Formula; Symmetry; Case; Method; Remark; Result
Al2Pt5La; I4/mmm; -; PBEsol+SOC; -; computed band-gap energy 0.00 eV
Li2NbSbO6; R-3; -; HSE06; -; computed Eg^dir 5.085 eV
beta-Mo2ZrO8; -; +1% uniaxial strain along [100]; PBEsol; without LO-TO splitting; highest optical phonon frequency at Γ 1001 cm^-1
Rb2CaCdF6; Fm-3m; -; HSE06+BSE; -; "binding energy of the first direct exciton 1.962 eV; excitation energy of the lowest-lying bright excitonic state 6.383 eV; RI at 589 nm (incl. excitons) 1.548"
PbSe2; I4/mcm; at 1 GPa; MACE-MPA-0 (machine-learned potential); -; average volume per atom 26.8 Å³ per atom
A15 CoV3; -; -; MACE-MPA-0 (machine-learned potential); -; formation energy per atom -0.18 eV/atom
CuCoBaP2; I-4m2; -; SevenNet-l3i5 (machine-learned potential); -; average volume per atom 18.6 Å³ per atom
Al2BAs3; P3m1; +0.5% uniaxial strain along [0001]; PET-OMAD-S (machine-learned potential); -; average volume per atom 19.9 Å³ per atom
ZnSe; P3m1; +2% biaxial strain in the (0001) plane; PBEsol; -; "elastic strain energy 7.061 meV atom⁻¹; average in-plane stress (tensile positive) 2.463 GPa"
Ge4As7N; R3; on the lattice of Si4As7N; HSE06; -; N(E) within ~0.4 eV of EF 0.185 states/eV per atom
D022-type AlNi3; -; -; r2SCAN; -; "N(E) within ~0.2 eV of EF 1.291 states/eV per atom; ⟨vF⟩ 1.797 10⁵ m/s"
TiSi3C4; Amm2; -; PET-OMAD-S (machine-learned potential); -; formation energy per atom -0.12 eV/atom